Simulation summary

Sc2TiO5 (Cmcm) by r2SCAN => reciprocal of the direction-averaged inverse hole effective mass 1.418 m_0
InMgSc₂ (No. 63), Pb-on-In substitution, sublattice concentration 1/12 by HSE06 => substitution energy 0.09 eV
BaSr3La4N4Se4 (P1) by r2SCAN => mean atomic volume 27.9 Å3/atom
SnTi₃ (No. 221), Cu-on-Ti substitution, sublattice concentration 1/24 by r2SCAN => electronic density of states near the Fermi level (within about 0.4 eV) 1.301 states/eV per atom